Computed values

A (110)-oriented slab of TiMnRhGe (about 13 Å thick) was studied in r²SCAN, where its net moment equals 0.34 μB/atom.
Within DD-RSH-CAM, a neutral missing iron atom (VFe) in Fe2ZrO5 in Cmcm, #63 (48-atom cell) is found to have a calculated gap between filled and empty levels of 1.774 eV, a net spin moment of the cell of 2 μB and a largest spin moment on one atom of 4.337 μB.
the CsO3Br (11-20) surface in R3m, #160 (12.9 Å film) was studied in HSE06, where its electron affinity equals 1.29 eV.
Sb substituting for Te in PtSeTe in C2/m (1 in 12) was studied in r²SCAN (remark: doubtful: it includes the strain energy of another functional's geometry), where its substitution energy equals -0.06 eV.
Within BLYP, Nb2Mo6CN7 in P3m1, #156 is found to have an energy of formation of -0.49 eV/atom.
Within r²SCAN, the Hg3ZnTe4 (11-20) surface in R3m, #160 (11.3 Å film) is found to have a mean distance to the nearest neighbour of 2.732 Å, a distance between the film's outermost nuclei of 9.798 Å and a shortest distance between two atoms of 2.593 Å.
Within PBEsol, the In3Ga2PAs4 (010) surface in Cm, #8 (6.2 Å film) is found to have an electron affinity of 4.68 eV.
Pt3Cu7 in C2/m, #12 was studied in PBEsol, where its bulk modulus equals 204 GPa.
Within r²SCAN, TaNb2Ge6 in C222, #21 is found to have a lattice constant a of 4.975 Å, a lattice constant b of 8.622 Å, a lattice constant c of 6.763 Å, a density of 9.187 g/cm³, a mean distance to the nearest neighbour of 2.664 Å and a mean distance from Ge to its 10 nearest neighbours of 2.792 Å.
Substitutional selenium on the tellurium site (SeTe) (site 2 of 2) in Cd5ZnS4Te2 in P3m1, #156 (1 in 8) was studied in r²SCAN, where its lattice constant a equals 4.243 Å, its lattice constant c equals 20.93 Å, its mean distance from the doped site to its 4 nearest neighbours equals 2.637 Å and its change in volume per atom equals -0.887 %.
the SrMnNiGe2 (100) surface in I-4m2, #119 (4.1 Å film) was studied in PBEsol+DMFT, where its largest lasting moment of a d shell in the paramagnet equals 3.548 μB and its largest instantaneous moment of a d shell equals 3.679 μB.
the Ca2RuH6 (111) surface in Fm-3m, #225 (8.2 Å film) was studied in HSE12s, where its calculated smallest direct gap equals 4.070 eV.
Within PET-MAD-S 1.6+D3(BJ) (machine-learned potential), Hf2SnS4Se2 in Cm, #8 is found to have an energy of formation of -1.34 eV/atom.
A neutral missing iridium atom (VIr) in CaNb2Ir2 in I4/mmm, #139 (25-atom cell, from the pure elements) was studied in PBEsol, where its defect formation energy equals 4.16 eV.
the MgLa2MnO6 (11-20) surface in R-3, #148 (8.2 Å film) was studied in HISS (remark: doubtful: the result may have an error that comes from the set-up or the analysis), where its largest spin moment on one atom equals 2.713 μB.
BaS2 in C2/c, #15 was studied in PET-OMAD-S+D3(BJ) (machine-learned potential), where its energy of formation equals -1.63 eV/atom.